compound & symmetry & system & theory & remark & result \\
\hline
atomic Cl adsorbed on fluorinated bixbyite In2O3(111), with 10.1 F per nm² & - & adsorbate surface density 0.56 × 10¹⁸ m⁻² & r²SCAN+rVV10 & distant slab atoms move, so it may depend on the cell's size; one of several forms of this termination & surface distortion energy 0.61 eV; interaction energy (E$_{int}$) of the distorted fragments, adsorbate and surface -1.51 eV; nonlocal dispersion contribution to the adsorption energy -0.19 eV; ΔE$_{ZPE}$ on adsorption 0.03 eV; maximum harmonic frequency of the adsorbate 293 1/cm \\
TiN(100) (clean surface) & - & C atom (bonded to O, and to Ti of the surface) of intact adsorbed CO, adsorbed at a surface density of 0.86 × 10¹⁴ per cm² & r²SCAN ΔSCF on r²SCAN+rVV10 geometries & its lab check passed, but had no case like this & E$_B$(C 1s) (E$_F$ = 0, calibrated to one experimental line) 285.68 eV \\
amorphous InGaZnO4 of low density (5.24 g/cm³) & - & O atom (bonded to 2 In and 1 Ga; 3.94 Å from the defect) at an O vacancy (charge 0; the missing O was bonded to 1 In and 3 Zn; nearest metals Zn at 1.8 Å, In at 1.9 Å, Zn at 2.3 Å and Zn at 2.7 Å) & DFT-r2SCAN & such values missed their lab check; a learned potential made the glass & nuclear quadrupole coupling constant C_Q of ¹⁷O 3.11 MHz; electric field gradient asymmetry parameter 0.40 \\
SiHCl$_3$ + Zn(C$_2$H$_5$)$_2$ → SiHCl$_2$CH$_2$CH$_3$ + Zn(C$_2$H$_5$)Cl (gas-phase ligand exchange) & - & - & ωB97M-V//ωB97X-D3(BJ) & not checked against measurements & H(TS) − H(separated reactants) at 298 K on the singlet (S = 0) surface 66.5 kJ/mol \\
N_O defect in a-In-Ga-Zn-O with a cation ratio of In:Ga:Zn = 5:1:6 & - & parent site O, CN = 3: Ga (1.82 Å), Zn (1.85 Å), In (2.06 Å) & DFT-r2SCAN & a learned potential made the glass; not checked against measurements, and a related check on crystals missed; the RPA puts such levels lower in energy; one site in one model & (+/-) defect level below the bottom of the conduction band 0.27 eV \\
gaseous NbO(OH)2 & - & name: dihydroxooxoniobium & binary-encounter-Bethe (BEB) theory on Hartree-Fock orbitals with an ωB97M-V threshold & not checked against measurements; Hartree-Fock's electronic state may differ from DFT's & total electron-impact ionization cross section at 50 eV 7.85 Å²; total electron-impact ionization cross section at 70 eV 8.74 Å²; total electron-impact ionization cross section at 100 eV 8.93 Å²; total electron-impact ionization cross section at 200 eV 7.64 Å²; total electron-impact ionization cross section at 500 eV 4.77 Å²; total electron-impact ionization cross section at 1000 eV 2.97 Å² \\
gas-phase dissociation AlMe(NMe2) → AlMe + NMe2 & - & - & ωB97M-V//ωB97X-D3(BJ) & not checked against measurements & bond dissociation energy at 0 K 2.21 eV \\
gas-phase dissociation TaEtCl4⁺ → TaEtCl3 + Cl⁺ & - & - & ωB97M-V//ωB97X-D3(BJ) & not checked against measurements & D(0 K) 8.04 eV \\
CaAu & Cmcm & r2SCAN structure, axes a < c < b & DFT-PBEsol & - & ρ₀λ product along a (constant mean free path approximation) 18.9 ×10⁻¹⁶ Ω m²; resistivity–mean free path product for transport along b, constant-λ approximation 16.0 ×10⁻¹⁶ Ω m²; (ρ₀λ)_c, constant mean free path 10.1 ×10⁻¹⁶ Ω m²; ρ×λ figure of merit (constant mean free path, from the isotropic average of the conductivity tensor) 14.0 ×10⁻¹⁶ Ω m² \\
a-HfO$_2$ (6.7 OH/nm²) & - & dimethylbis(methylcyclopentadienyl)hafnium adsorbed on a full inhibitor layer of aniline (bound by aniline + OH* → C6H6N* + H2O; 4.2 per nm²), less one molecule per cell,, slab cell with a surface area of 1.19 nm² & ωB97M-V//r²SCAN+rVV10 & not checked against measurements; one patch of a glass that a learned potential made & adsorption energy for molecular (undissociated) adsorption, negative if favourable -0.98 eV \\
the aqueous cleavage of the Ti-O bond of TiF3-OTi(OH)3 (a cluster model of TiO2) by HCl & - & 3 further explicit waters, etchant at 1 mol/L, its parts already together, a path on which the metal first binds the new group & ωB97M-V/SMD//B3LYP-D4 & this method missed its lab check; the metal has fewer neighbors than in many solids, so may react far more easily than its film; the metal may hold too few waters; ωB97M-V's barriers on metals are below measured ones; forms with a further bridge, which can be much lower, were left out & gas-phase electronic energy term in the Gibbs free energy barrier ΔG‡ at 25 °C 67.2 kJ/mol; continuum solvation contribution to ΔG‡ at 25 °C 8.7 kJ/mol; vibrational zero-point term in the activation Gibbs energy at T = 25 °C -12.2 kJ/mol; thermal contribution to the activation enthalpy (excluding zero-point energy) at 25 °C 2.6 kJ/mol; −TΔ‡S (25 °C) -9.0 kJ/mol \\
adsorbed Ta(CH$_3$)$_3$Cl$_2$ + adsorbed H → adsorbed Ta(CH$_3$)$_3$Cl + adsorbed HCl on Al-terminated Al$_3$Ta(110) & - & - & rev-vdW-DF2 & this method missed its lab check; an adsorbed state has a lower form, perhaps behind a barrier; only an estimate, as no saddle converged & activation energy relative to the separately adsorbed reactants 0.62 eV \\
aqueous C10H18N2O8²⁺ & - & singlet, protonated at amine N ×2 and carboxyl O ×4; ligand, in any protonation state: ethylenediaminetetraacetate & ωB97M-V/SMD//B3LYP-D4 with 12 explicit outer waters & - & mean IAO-derived total charge carried by the outer-shell waters 0.44 e \\
Sb-doped ZnO (P63mc, 2.78% of Zn sites substituted, 1.2×10²¹ cm⁻³) & - & neutral impurities periodically arranged on sites of 3m symmetry, undoped crystal's r2SCAN cell dimensions, no spin-orbit interaction & LAK on r²SCAN geometries & not checked against measurements; another form is close in energy, and other methods may prefer it & change in VBM energy due to doping, with the host atom cores as reference 0.045 eV; fraction of spectral weight preserved at the valence band edge 80 %; VBM weight on Sb 0.0 %; shift of the conduction band minimum on doping, referenced to the host atomic cores 0.435 eV; fraction of spectral weight preserved at the conduction band edge 68 %; Sb contribution to the conduction band minimum 11 % \\
atomic H adsorbed on Ir(111) precovered with 7.8 Si per nm² & - & 1.03 nm² cell & optB88-vdW//rev-vdW-DF2 & the same calculation in rev-vdW-DF2 missed its lab check on clean surfaces & H$_2$(g)-referenced formation energy -0.44 eV; E$_{ads}$ − E$_{ads}$(clean surface), positive if weaker 0.03 eV \\
amorphous phase of Zr$_2$Si & - & melt-quenched, static structure & LDA + Kubo-Greenwood on PBEsol geometries & the same calculation in r2SCAN missed its lab check on glasses; a learned potential made the glass & electrical resistivity in the T → 0 limit 175 μΩ cm \\
HfSi$_2$ & No. 63 & Hf$_\text{i}$ defect & DFT-r2SCAN & not checked against measurements; its lowest form is Hf on Si's site plus Si interstitial; a lower path may exist & migration volume along b 15.3 Å3; effective attempt frequency ν* from the Vineyard formula, b direction 47 THz; absolute value of the imaginary vibrational frequency of the transition state for the hop along b 2.3 THz \\
fluorinated wurtzite ZnO(10-10), with 11.9 F per nm² & - & surface O atom (bonded to 2 Zn, and to Mo of the adsorbate; 1.7 Å below the adsorbate-free surface's top heavy atom) beside reacted MoO2Cl2 (split into ClMoO2 (on F, O and Zn) and Cl (on Zn)), adsorbed at a surface density of 0.75 × 10¹⁴ per cm² & r²SCAN+rVV10 & the surface is metastable, as it has a lower form; other products may be lower & d_O-Zn 1.99 Å; distance from surface O to the bonded Mo atom of the adsorbate 1.90 Å \\
CaTl$_3$ & No. 221 & - & r²SCAN + Boltzmann transport with electron-phonon scattering & this method missed its lab check on Hall coefficients for a constant mean free path & normal Hall coefficient at 295 K (low field, negative for n-type conduction) -0.837 ×10⁻¹⁰ m³/C; lattice-scattering-limited Hall mobility at 295 K 4.7 cm2/V·s \\
amorphous SiO2 with 4.1 OH per nm² & - & reaction Ru(tmm)(CO)3 → Ru(tmm)(CO)2* + CO (Ru(tmm)(CO)3 = tricarbonyl(trimethylenemethane)ruthenium) at a full inhibitor layer of CF3COOH (bound by CF3COOH + OH* → C2O2F3* + H2O; 3.4 per nm²), 1.45 nm² cell & HSE06-D3(BJ)//r²SCAN+rVV10 & not checked against measurements; an unconfirmed saddle; one patch of a glass that a learned potential made; the slab has a lower form & E$_{TS}$ − E(separated reactants) 1.80 eV; activation barrier from the adsorbed state 2.32 eV; transition-state destabilization by the inhibitor (positive if raised), inhibited minus uninhibited surface at their respective best sites 0.86 eV \\
gaseous Rh(NMe2)3 & - & name: tris(dimethylamido)rhodium & ωB97X-D3(BJ) & - & zero-point energy correction 6.713 eV \\
RuAl(110) (clean surface) & - & Cl atom (bonded to Al and 2 Ru of the surface) of reacted SiH2Cl2 (split into ClSi (on Ru), 2 × H (on Ru) and Cl (on Al and Ru)), adsorbed at a surface density of 1.00 × 10¹⁴ per cm² & r²SCAN on r²SCAN+rVV10 geometries & other products may be lower & ground-state partial charge on Cl from Bader analysis -0.63 e; final-state partial charge on Cl from Bader analysis, including the charge of the core hole -0.11 e; Bader electrons gained by the adsorbate upon core-hole creation (overestimates the charge transfer) 0.57 \\
adsorbed N atom on Si-terminated t-MoSi$_2$(112) & - & - & rev-vdW-DF2 & this method missed its lab check; the surface itself rearranges & formation energy relative to NH$_3$(g) and H$_2$(g) -0.11 eV \\
aqueous conversion of [Ta(O2)(OH)4(H2O)]⁻ (distorted pentagonal bipyramidal, singlet, ligand bound by 2 O) to [TaO(O2)(OH)2(H2O)]⁻ (octahedral, singlet, ligand bound by 2 O) & - & balanced by liquid water; ligand, in any protonation state: peroxide & r²SCAN-D4/SMD//B3LYP-D4 with no outer waters & not checked against measurements & standard free energy change ΔG° at 25 °C 11.6 kJ/mol \\